Calculated properties

Formula, Space group, Theory, Formation energy from the elements [eV atom⁻¹]
PbMgSeTe, R3m, vdW-DF, -0.81